Compound	Symmetry	System	Method	Remark	Result
VW4Si10	I4/mmm	-	DFT (PBEsol)	-	computed band gap 0.00 eV
YFe3AlSi	P63/mmc	-	MACE-MPA-0 (machine-learned potential)	without LO-TO splitting	ω_max(Γ) 391 cm-1
wurtzite SiGe	P63mc	+2.4% uniaxial strain along [11-20]	DFT (PBEsol)	-	cell length a 3.905 Å; lattice parameter c 6.425 Å; density ρ 3.885 g/cm3; average nearest-neighbor distance 2.395 Å; min. Si–1NN distance 2.395 Å; longest center-to-vertex distance in the Si coordination polyhedron 2.415 Å
B4PAs2Sb	R3m	-	PET-MAD-S 1.6 (machine-learned potential)	-	ΔE_f -0.02 eV/atom
VWCN	Pmn21	-	DFT-LDA	-	computed band gap 0.00 eV
TaNbMo2	Cmm2	-	MACE-MPA-0 (machine-learned potential)	-	lowest zone-center optical phonon frequency (negative if imaginary) 87.92 cm-1
ordered W0.5Mo0.5N	Pmma	ε = +3% along [010], all other strain components zero	DFT-LDA	-	density of states N(E) averaged over approximately E_F ± 0.2 eV 0.434 states/eV per atom
ZnSiN2	P21/c	(001) biaxial strain, ε = -0.5%	DFT (PBE)	-	energy relative to the unstrained structure 0.729 meV/atom; mean biaxial stress (tension positive) -1.607 GPa
ordered Ge0.5Si0.5O2	F-43m	-	r2SCAN meta-GGA	-	cell length a 7.663 Å; density ρ 2.431 g/cm3; average nearest-neighbor distance 1.622 Å
Sr2CaMoO6	Fm-3m	under 8 GPa	DFT (PBE)	doubtful	hole effective mass m_h* harmonically averaged over directions 1.509 m_0
trigonal IrTe2	-	(11-20)-plane biaxial strain: +1.5%, cell clamped out of plane	PBE+D3(BJ)	-	density of states N(E) averaged over approximately E_F ± 0.2 eV 0.590 states/eV per atom; mean Fermi velocity ⟨v_F⟩ 5.680 10⁵ m/s; energy relative to the unstrained structure 4.830 meV/atom; mean biaxial stress (tension positive) 2.066 GPa
Ge7C	P3m1	(0001)-plane biaxial strain: +1.6%, cell clamped out of plane	DFT (PBEsol)	-	energy relative to the unstrained structure 5.678 meV/atom; mean biaxial stress (tension positive) 2.883 GPa
GaTe	-	sheet	WC	-	hole effective mass m_h* harmonically averaged over directions 2.021 m_0
hcp Sc	-	-	DFT (PBE)	-	lowest zone-center optical phonon frequency (negative if imaginary) 130.4 cm-1
pyrochlore Nd2Ir2O7	-	(001) biaxial strain, ε = +3%	DFT (PBE)	-	magnetic moment 0.55 Bohr magnetons per atom
CdBeSSe	P3m1	-	RPBE	-	elastic-constant Debye temperature T_D 271.6 K
AlB2-type YB2	P6/mmm	-1% uniaxial strain along [11-20]	DFT (PBEsol)	without LO-TO splitting	ω_max(Γ) 630 cm-1
Sb4S3Se3	Pm	-	PET-OMAD-S+D3(BJ) (machine-learned potential)	without LO-TO splitting	ω_max(Γ) 295 cm-1
Cd3Ga2SnO8	Cm	+2.4% biaxial strain in the (001) plane	DFT-LDA	-	longest center-to-vertex distance in the Cd coordination polyhedron 2.853 Å; out-of-plane strain ε_⊥ for the (001) orientation -2.984 %
Zn2STe	P3m1	-	DFT (PBEsol)	-	hole effective mass m_h* harmonically averaged over directions 0.220 m_0
TaVO5	I4mm	-	DFT (PBE)	doubtful: the gap is so narrow that the bands may be crossed or inverted	computed direct band gap 0.074 eV
SnSi2CGe2	P3m1	-	rev-vdW-DF2	-	cell length a 3.214 Å; lattice parameter c 12.35 Å; density ρ 4.994 g/cm3; average nearest-neighbor distance 2.242 Å
BiInGa2O6	R3	-	DFT (PBE)	-	hole effective mass m_h* harmonically averaged over directions 2.183 m_0
SrPbZrRuO6	Pmmm	-	DFT (PBE)	-	ΔE_f -2.09 eV/atom